Simulation summary

[GGA-PBEsol] Mg4Hg2STe5 (P3m1): volume = 25.1 Å³/atom
[TM] InPdSb4 (P4/mmm, No. 123): volume = 26.6 Å³/atom
[HSE] HfAuB4 (P6/mmm): calculated band gap = 0.00 eV
[GGA-PBEsol] MgLa3O (Pmmm): density of states within about 0.2 eV of the Fermi level = 1.030 states/eV per atom, shear modulus (Hill average) = 25.39 GPa, Young's modulus (Hill average) = 64.48 GPa, Poisson's ratio (Hill average) = 0.270, longitudinal speed of sound in a polycrystal = 3.735 km/s, transverse speed of sound in a polycrystal = 2.096 km/s
[LDA] Pt3Mo (Pm-3m, No. 221), +0.75% biaxial strain in the (001) plane: density of states within about 0.2 eV of the Fermi level = 1.554 states/eV per atom, mean Fermi velocity = 2.747 10⁵ m/s, largest spin moment on one atom = 0.017 μB
[vdW-DF2] Cs2PdF3I (Amm2) (remark: doubtful): electron effective mass = 1.35 m_e
[PET-OMat-S (machine-learned potential)] Ni4RuHf (F-43m, No. 216): longitudinal speed of sound in a polycrystal = 5.381 km/s, transverse speed of sound in a polycrystal = 2.902 km/s, elastic Debye temperature = 413.8 K
[PBEsol+DMFT] NiPd2Fe4Mn (P4/mmm, No. 123), +2.4% uniaxial strain along [100], other dimensions held: calculated band gap = 0.00 eV
[LDA] MnNi2As (P4/mmm), -2.4% biaxial strain in the (001) plane: calculated band gap = 0.00 eV
[r²SCAN+D3(BJ)] BiBaF6 (C2/m, No. 12), on the lattice of CaBiF6: density of states within about 0.2 eV of the Fermi level = 0.533 states/eV per atom
[r²SCAN] A15 CoV3, +2% biaxial strain in the (110) plane: density = 6.986 g/cm³, mean distance to the nearest neighbour = 2.379 Å, shortest distance from V to its first shell of neighbours = 2.310 Å, longest distance from V to its first shell of neighbours = 2.889 Å, strain normal to the (110) plane = -1.585 %
[PBEsol+DMFT] cubic CuLaO3: largest lasting moment of a d shell in the paramagnet = 0.088 μB, largest instantaneous moment of a d shell = 0.941 μB, mass enhancement of the quasiparticles = 1.288
[r²SCAN] Zr6O3N (R3, No. 146): lattice constant a = 5.631 Å, lattice constant c = 15.74 Å, density = 7.021 g/cm³, mean distance to the nearest neighbour = 2.257 Å
[PET-OMat-S+D3(BJ) (machine-learned potential)] ordered GeTe0.5S1.5 (C2, No. 5), +0.5% uniaxial strain along [010]: volume = 25.8 Å³/atom
[CHGNet 0.3.0 (machine-learned potential)] CuAg2NiO4 (P2/m, No. 10), -1% biaxial strain in the (001) plane: energy relative to the unstrained cell = 0.857 meV/atom, mean in-plane stress, positive in tension = -1.116 GPa
[r²SCAN] ordered Sn1.5Ge0.5Pb5 (R3m, No. 160): volume = 39.1 Å³/atom